r2SCAN+rVV10 predicts that orthorhombic La₃GaSe₂ (Immm, #71) has a net magnetic moment of 0.00 μB/atom.
r2SCAN predicts that LiSnSe2 (P-1) has a net magnetic moment of 0.00 μB/atom.
r2SCAN gives orthorhombic Ti₆SiC₄ (Cmcm, #63) a net magnetic moment of 0.00 μB/atom.
r2SCAN+rVV10 gives orthorhombic dimolybdenum carbide a net magnetic moment of 0.00 μB/atom.
r2SCAN+rVV10 predicts that beta-K2SO4-type Cs2SeO4 (Pnma) has a net magnetic moment of 0.00 μB/atom.
r2SCAN gives tetragonal MnCo₈ (I4/mmm, #139) a net magnetic moment of 2.00 μB/atom.
r2SCAN+rVV10 predicts that Cd2AsBr (I-42d) has a net magnetic moment of 0.00 μB/atom.
r2SCAN gives monoclinic Co₃Ir₂ (C2/m, #12) a net magnetic moment of 1.41 μB/atom.
r2SCAN predicts that CuCdGaS3 (C2221) has a net magnetic moment of 0.00 μB/atom.
r2SCAN gives monoclinic Hf₂NiGa₃ (Cm, #8) a net magnetic moment of 0.00 μB/atom.
r2SCAN predicts that Co2Ru3Ga3 (R3m) has a net magnetic moment of 0.00 μB/atom.
r2SCAN gives CdGeN2 (Pna21) a net magnetic moment of 0.00 μB/atom.
r2SCAN+rVV10 gives orthorhombic magnesium germanium nitride (Pna2₁, #33) a net magnetic moment of 0.00 μB/atom.
r2SCAN predicts that hexagonal Ni₂HfSb (P6₃/mmc, #194) has a net magnetic moment of 0.00 μB/atom.
r2SCAN+rVV10 gives tetragonal Cu₂TeCl (I-42d, #122) a net magnetic moment of 0.00 μB/atom.
r2SCAN predicts that monoclinic La₂Ti₂SiO₉ (C2/m, #12) has a net magnetic moment of 0.00 μB/atom.
r2SCAN predicts that cubic Cu₄Al (P2₁3, #198) has a net magnetic moment of 0.00 μB/atom.
r2SCAN gives tetragonal YCu₂Ge₂ (I4/mmm, #139) a net magnetic moment of 0.00 μB/atom.
r2SCAN gives hexagonal GaTi₃N₂ (P6₃/mmc, #194) a net magnetic moment of 0.00 μB/atom.
r2SCAN+rVV10 predicts that monoclinic Ge₃AsP₂ (C2/m, #12) has a net magnetic moment of 0.00 μB/atom.
r2SCAN gives tetragonal SrLaN₄ (P4/mmm, #123) (remark: the magnetic order is undecided) a net magnetic moment of 0.09 μB/atom.
r2SCAN predicts that orthorhombic TaNiSi (Pnma, #62) has a net magnetic moment of 0.00 μB/atom.
r2SCAN predicts that tetragonal ZnBe₃Te₄ (I-42m, #121) has a net magnetic moment of 0.00 μB/atom.
r2SCAN gives cubic Li₂CuSn (F-43m, #216) a net magnetic moment of 0.00 μB/atom.